Simulation summary

1. amorphous InGaZnO$_4$ bearing 6.9 OH groups per square nanometer, surface O atom (bonded to H and Zn, and to Al of the adsorbate; 1.5 Å below the adsorbate-free surface's top heavy atom) beside reacted AlEt3 (split into C4H10Al (on O) and C2H5 (on Ga)), adsorbed at a surface density of 0.86 × 10¹⁴ per cm²: r²SCAN on r²SCAN+rVV10 geometries (remark: one small patch, and a learned potential made the glass; the surface is metastable, as it has a lower form; other products may be lower) Bader charge of O (ground state) -1.46 e, Bader charge of O (with the core hole, counting its charge) -0.92 e
2. alpha-quartz silica, zirconium on the silicon site, charge 0, atom: O with 2 Si at 1.62 to 1.63 Å, 3.4 Å from the defect: r2SCAN meta-GGA Bader charge of O (ground state) -1.62 e, change in the Bader charge of O (from the perfect crystal) 0.00 e
3. bixbyite indium oxide (space group No. 206), missing oxygen atom paired with gallium on the indium site, charge +2, on the In site with 6 O at 2.13 to 2.23 Å, atom: O with 1 Ga at 1.96 Å and 3 In at 2.14 to 2.41 Å, 2.0 Å from the defect: r2SCAN meta-GGA Bader charge of O (ground state) -1.28 e, change in the Bader charge of O (from the perfect crystal) 0.01 e
4. ordered Hf$_{0.5}$Zr$_{0.5}$O$_2$ (space group No. 7), lanthanum on the hafnium site, defect with net charge -1 in the polar orthorhombic polymorph, (001) planes occupied alternately by hafnium and zirconium: r2SCAN meta-GGA Bader charge of O (one atom 4.6 Å from the defect's centre) -1.33 e
5. Al$_2$O$_3$(0001) (α phase, clean surface), surface O atom (bonded to 3 Al, and to Al of the adsorbate; 0.2 Å below the adsorbate-free surface's top heavy atom; one of 3 alike) beside reacted AlMe2(OiPr) (split into C4H10AlO (on Al and O) and CH3 (on Al)), adsorbed at a surface density of 0.73 × 10¹⁴ per cm²: r²SCAN on r²SCAN+rVV10 geometries (remark: other products may be lower) Bader charge of O (ground state) -1.67 e, Bader charge of O (with the core hole, counting its charge) -0.96 e, range of the initial-state O 1s shifts over the like atoms (highest less lowest) 0.25 eV
6. titanium (space group No. 194), bound vacancy–oxygen pair, oxygen with 5 Ti in its first coordination shell: r2SCAN meta-GGA Bader charge of O -1.42 e, Bader volume of O 11.0 Å³
7. clean TiN(100), O atom (bonded to C; 6.2 Å above the adsorbate-free surface's top heavy atom) of intact adsorbed Mo(CO)6, adsorbed at a surface density of 0.86 × 10¹⁴ per cm²: r²SCAN on r²SCAN+rVV10 geometries Bader charge of O (ground state) -1.15 e
8. hydroxyl-covered monoclinic HfO$_2$($\bar{1}$11) with OH densities of 2.3 nm⁻² (terminal) and 2.3 nm⁻² (bridging), O atom (in C9H17HfN2O3; bonded to 2 O) of the adsorbed product of the step O-Hf(C5H5)(NMe2)2* + O3 → O-Hf(NMe2)2(C5H5O3)* (earlier: HfCp(NMe2)3 binds at O-H and loses NMe2 as HNMe2), adsorbed at a surface density of 0.76 × 10¹⁴ per cm²: r²SCAN on r²SCAN+rVV10 geometries (remark: the product may have lower forms) Bader charge of O (ground state) -0.05 e
9. hydroxylated monoclinic ZrO$_2$ ($\bar{1}$11) facet with 4.5 μ-OH groups per nm², O atom (in C6H17N2OZr; bonded to H and Zr, and to Zr of the surface) of the adsorbed product of the step O-Zr(NEtMe)3* + H2O → O-Zr(NEtMe)2(OH)* + HNEtMe (earlier: Zr(NEtMe)4 binds at O-H and loses NEtMe as HNEtMe), adsorbed at a surface density of 0.75 × 10¹⁴ per cm²: r²SCAN on r²SCAN+rVV10 geometries (remark: the product may have lower forms) Bader charge of O (ground state) -1.37 e, Bader charge of O (with the core hole, counting its charge) -0.83 e, adsorbate's gain of Bader electrons with the core hole (which overstates the charge transfer) 0.21
10. tetragonal SrTiO3 (space group I4/mcm), vacancy of O, charge +2, on the O site with 2 Ti at 1.96 Å and 4 Sr at 2.76 Å: r2SCAN meta-GGA Bader charge of O (one atom 5.5 Å from the defect's centre) -1.28 e
11. fluorine-passivated Si(100)-2×1 surface with a single F on every dimer atom, O atom (bonded to Mo, and to Si of the surface) of intact adsorbed MoO2Cl2, adsorbed at a surface density of 0.85 × 10¹⁴ per cm²: r²SCAN on r²SCAN+rVV10 geometries (remark: a bond of the surface opens; less sure, as electrons probably drifted into a level that the hole pulls down) Bader charge of O (with the core hole, counting its charge) -0.85 e, adsorbate's gain of Bader electrons with the core hole (which overstates the charge transfer) 0.26
12. cubic yttrium oxide, hydrogen at an interstitial site paired with nitrogen on the oxygen site, defect charge of 0: r2SCAN meta-GGA Bader charge of O (one atom 3.1 Å from the defect's centre) -1.47 e, Bader charge of O (one atom 3.3 Å from the defect's centre) -1.46 e, Bader charge of O (mean over 2 atoms 3.4 Å from the defect's centre) -1.46 e, Bader charge of Y (one atom 3.5 Å from the defect's centre) 2.19 e, Bader charge of Y (one atom 3.6 Å from the defect's centre) 2.21 e, Bader charge of Y (one atom 3.7 Å from the defect's centre) 2.20 e
13. pristine ruthenium (0001) substrate, O atom (in O3Ru; bonded to Ru, and to 2 Ru of the surface) of the adsorbed product of the step RuO4 → RuO3* + O*, adsorbed at a surface density of 0.99 × 10¹⁴ per cm²: r²SCAN on r²SCAN+rVV10 geometries (remark: the product may have lower forms) Bader charge of O (ground state) -0.83 e, Bader charge of O (with the core hole, counting its charge) -0.64 e, adsorbate's gain of Bader electrons with the core hole (which overstates the charge transfer) 0.87
14. Si$_{0.5}$Ge$_{0.5}$(100) with every Si–Ge dimer saturated by OH (on Si) and H (on Ge), adjacent dimers in a row oppositely oriented, O atom (bonded to Mo; one of 2 alike) of intact adsorbed MoO2Cl2, adsorbed at a surface density of 0.82 × 10¹⁴ per cm²: r²SCAN on r²SCAN+rVV10 geometries (remark: one random arrangement of the alloy; at best metastable, as a reacted form is lower; less sure, as electrons probably drifted into a level that the hole pulls down) Bader charge of O (with the core hole, counting its charge) -0.51 e, adsorbate's gain of Bader electrons with the core hole (which overstates the charge transfer) 0.62
15. bare NiSi (010) substrate (Pnma axes, b < a, c), O atom (in C5CrO5; bonded to C; one of 4 alike) of reacted Cr(CO)6 (split into C5CrO5 (on Ni and Si) and CO (on Ni)), adsorbed at a surface density of 0.89 × 10¹⁴ per cm²: r²SCAN on r²SCAN+rVV10 geometries (remark: the thin slab distorts; the surface is metastable, as it has a lower form; other products may be lower) Bader charge of O (ground state) -1.16 e, Bader charge of O (with the core hole, counting its charge) -0.73 e, adsorbate's gain of Bader electrons with the core hole (which overstates the charge transfer) 0.81, range of the initial-state O 1s shifts over the like atoms (highest less lowest) 0.56 eV
16. gaseous acetone, O atom (bonded to C), isolated, in vacuum: r²SCAN on r²SCAN+rVV10 geometries Bader charge of O (ground state) -1.16 e, Bader charge of O (with the core hole, counting its charge) -0.64 e
17. alpha-quartz germanium dioxide, fluorine on the oxygen site, charge -1, atom: O with 2 Ge at 1.73 to 1.86 Å, 2.7 Å from the defect: r2SCAN meta-GGA Bader charge of O (ground state) -1.25 e, change in the Bader charge of O (from the perfect crystal) 0.01 e
18. pristine (001) facet of C54-type TiSi$_2$, O atom (bonded to C and Al, and to Ti of the surface) of intact adsorbed AlMe2(OiPr), adsorbed at a surface density of 0.64 × 10¹⁴ per cm²: r²SCAN on r²SCAN+rVV10 geometries (remark: the thin slab distorts; the surface is metastable, as it has a lower form; a bond of the surface opens) Bader charge of O (ground state) -1.35 e, Bader charge of O (with the core hole, counting its charge) -0.81 e, adsorbate's gain of Bader electrons with the core hole (which overstates the charge transfer) 0.42
19. amorphous Ta$_2$O$_5$ bearing 4.7 OH groups per square nanometer, surface O atom (bonded to H and Ta, and to Al of the adsorbate; 2.2 Å below the adsorbate-free surface's top heavy atom) beside the adsorbed product of the step O-H* + AlMe3 → O-AlMe2* + CH4, adsorbed at a surface density of 0.79 × 10¹⁴ per cm²: r²SCAN on r²SCAN+rVV10 geometries (remark: one small patch, and a learned potential made the glass; the surface is metastable, as it has a lower form; the product may have lower forms) Bader charge of O (ground state) -1.41 e, Bader charge of O (with the core hole, counting its charge) -0.85 e
20. clean anatase TiO$_2$(101), O atom (bonded to H and C; donating an H bond to O) of intact adsorbed HCOOH, adsorbed at a surface density of 0.86 × 10¹⁴ per cm²: r²SCAN on r²SCAN+rVV10 geometries Bader charge of O (ground state) -1.23 e, Bader charge of O (with the core hole, counting its charge) -0.71 e, adsorbate's gain of Bader electrons with the core hole (which overstates the charge transfer) 0.18
21. bare β-Ga2O3(010), surface O atom (bonded to 2 Ga, and to Mo of the adsorbate; 0.1 Å above the adsorbate-free surface's top heavy atom) beside the adsorbed product of the step MoO2Cl2 → MoO2Cl* + Cl*, coverage 0.73 per nm²: r²SCAN on r²SCAN+rVV10 geometries (remark: the surface is metastable, as it has a lower form; the product may have lower forms) Bader charge of O (ground state) -1.19 e, Bader charge of O (with the core hole, counting its charge) -0.76 e
22. clean InP(110), O atom (in ClMoO2; bonded to Mo, and to In of the surface; one of 2 alike) of the adsorbed product of the step MoO2Cl2 → MoO2Cl* + Cl*, adsorbed at a surface density of 0.68 × 10¹⁴ per cm²: r²SCAN on r²SCAN+rVV10 geometries (remark: the product may have lower forms) Bader charge of O (ground state) -0.92 e